Computed values

Formula; Space group; Case; Theory; Remark; Result
pristine AlN(10-10); -; "Si atom (in H2ISi; bonded to 2 H and I, and to N of the surface) of reacted SiH2I2 (split into H2ISi (on Al and N) and I (on Al)), coverage 1.08 per nm²"; r2SCAN ΔSCF on r2SCAN+rVV10 geometries; "its lab check passed, but had no case like this; other products may be lower"; core-level Si 2p3/2 binding energy (from the vacuum level of the adsorbate-free surface, calibrated to one measured line) 106.36 eV
hydroxylated monoclinic HfO2(001), with 7.6 bridging OH per nm²; -; "surface Hf atom (bonded to 6 O, and to Cl of the adsorbate; 1.1 Å below the adsorbate-free surface's top heavy atom) beside the adsorbed product of the step O-H* + O-HfCl3* → (O)2HfCl2* + HCl (earlier: HfCl4 binds at O-H and loses Cl as HCl), coverage 0.95 per nm²"; r2SCAN ΔSCF on r2SCAN+rVV10 geometries; "its lab check passed, but had no case like this; the product may have lower forms; less sure for a transition metal in a compound"; "core-level Hf 4f7/2 binding-energy shift (relative to the substrate's own line) 0.46 eV; initial-state part of the Hf 4f7/2 shift (relative to the substrate's own line) 0.32 eV; final-state (screening) part of the Hf 4f7/2 shift (relative to the substrate's own line) 0.14 eV"
ZnF adsorbed on Pt(111); -; -; RPBE//rev-vdW-DF2; the same calculation in rev-vdW-DF2 missed its lab check; formation energy (against Zn(s), HF(g) and H2(g)) -1.14 eV
α-Al2O3; -; defect pair of a Ga dopant on an Al site and a Cu interstitial defect, charge +3, spin 1, about C1 symmetry, nucleus: O with 1 Cu at 1.92 Å and 4 Al at 1.92 to 2.12 Å, 1.92 Å from the atom with the most spin; HSE06; -; "principal ¹⁷O hyperfine value (smallest in size) -3.66 MHz; principal ¹⁷O hyperfine value (middle in size) -3.74 MHz; principal ¹⁷O hyperfine value (largest in size) -48.6 MHz; core-polarization part of the isotropic ¹⁷O hyperfine coupling 11.8 MHz"
otherwise hydrogen-covered silicon (110) face; -; band of the symmetric Si-H stretch of SiH3 bonded to Ge (one mode per cell) at the reacting site after the step Si2H6(g) → SiH3* + SiH3* (at two bonded surface atoms (bare Si and bare Ge)), 1.3 nm² cell; rev-vdW-DF2; the product may have lower forms; mean length of the stretching bonds 1.497 Å
C; Fd-3m; In on C's site, charge 0, spin 1/2, about C3v symmetry, nucleus: C with 4 C at 1.52 to 1.55 Å, 2.27 Å from the atom with the most spin, mean of 3 alike; HSE06; -; "isotropic ¹³C hyperfine coupling a 29.6 MHz; axial ¹³C hyperfine coupling b (A∥ = a + 2b) 5.81 MHz; net spin on the atom (in its Voronoi cell) 0.043 electrons; net s spin on the atom (in its PAW sphere) 0.005 electrons; net p spin on the atom (in its PAW sphere) 0.028 electrons"
In on Hf's site near the interface of amorphous HfO2 on amorphous InGaZn4O7; -; 2.6 Å into the amorphous HfO2 from interface 1, at a site bonded to 7 O; HSE06; "one site in one model; includes a wider rearrangement of the stack; involves a charge at which the stack's own anions bond to each other; this method missed its lab check"; "transition level above valence band of amorphous InGaZn4O7 (+1/-1) 1.50 eV; transition level below conduction band of amorphous InGaZn4O7 (+1/-1) 0.97 eV; transition level above valence band of amorphous HfO2 (+1/-1) 1.28 eV; transition level below conduction band of amorphous HfO2 (+1/-1) 4.28 eV"
HfZrO4; #7; defect pair of a N dopant on an O site and a Si dopant on a Hf site, polar orthorhombic phase, Hf and Zr in alternate (001) planes, charge 0, spin 1/2, on the O site with 2 Hf and 1 Zr at a mean 2.11 Å, about C1 symmetry, nucleus: O with 1 Si at 1.98 Å, 2 Zr at 2.15 to 2.31 Å and 1 Hf at 2.18 Å, 2.64 Å from the atom with the most spin; HSE06; this charge is never the stable one; net p spin on the atom (in its PAW sphere) 0.018 electrons
RuCl2(CO)3 adsorbed on Ru(0001) precovered with 3.9 C2H5 per nm²; -; 1.02 nm² cell; RPBE//rev-vdW-DF2; the same calculation in rev-vdW-DF2 missed its lab check on clean surfaces; adsorption energy (negative if bound) -1.35 eV
gas-phase proton-transfer reaction Ta(CH3)3Cl2 + HCOOH → Ta(HCOO)(CH3)3Cl + HCl; -; -; ωB97X-D3(BJ); -; "Ta-O distance (new bond in the first product) 2.22 Å; Ta-O Mayer bond order (new bond in the first product) 1.03; Hirshfeld charge on the Ta in the first product 0.71 e; H-Cl distance (new bond in the second product) 1.28 Å; H-Cl Mayer bond order (new bond in the second product) 0.99"
TiC(100)-supported Re_6 cluster (bare support); -; lowest form found, unreacted with the surface; RPBE; the same calculation in r2SCAN+rVV10 missed its lab check; "binding energy per atom against isolated adatoms (positive if bound) 1.49 eV; energy to detach one atom as an isolated adatom 2.45 eV; energy per atom relative to the bulk metal 1.57 eV; binding energy per atom against free atoms (positive if bound) 5.48 eV; energy to split into adsorbed clusters of 4 and 2 atoms 2.65 eV; energy to split into adsorbed clusters of 3 and 3 atoms 4.58 eV"
interstitial N2 molecule in amorphous In-Ga-Zn oxide (In:Ga:Zn = 2:3:1); -; -; HSE06; "a learned potential made the glass; not checked against measurements; a lower hop is often missed; one hop doesn't show how mobile it is"; standard deviation over sites beside voids of the lowest single-hop barrier (charge 0, N2 moves to another place) 0.71 eV
V2AlC; P63/mmc; Nb migration by the vacancy mechanism, on Al's site, paired with a vacancy of Al; r2SCAN; "not checked against measurements; activation energies built on it missed their lab check"; "migration barrier (within the (001) plane) 1.21 eV; top of the highest hop in which the guest moves (above the lowest guest-vacancy pair) 1.21 eV"
rhombohedral perovskite LaAlO3; -; N dopant on an O site, charge +3, C1 symmetry; r2SCAN; -; "mean distance from N to 2 O neighbours (for the defect's N) 1.481 Å; net spin moment 0 μB"
V_O with added F near the a-HfO2/a-SiO2 interface; -; 2.0 Å into the amorphous HfO2 from interface 1; HISS; "one site in one model; not checked against measurements"; binding energy (positive if bound) relative to a free F atom (Fermi level at the CBM of amorphous HfO2) 3.49 eV
(101)-oriented α-cristobalite SiO2 with a single-silanol surface concentration of 4.9 × 10¹⁴ cm⁻²; -; "O atom (in C3H9O5Si; bonded to O and Si) of the adsorbed product of the step O-SiMe(OMe)2* + O3 → O-Si(OMe)2(OOOMe)* (earlier: SiMe(OMe)3 binds at O-H and loses OMe as MeOH), coverage 0.61 per nm²"; r2SCAN on r2SCAN+rVV10 geometries; "the product may have lower forms; less sure, as electrons probably drifted into a level that the hole pulls down"; "Bader charge of O (with the core hole, counting its charge) -0.52 e; adsorbate's gain of Bader electrons with the core hole (which overstates the charge transfer) 0.09"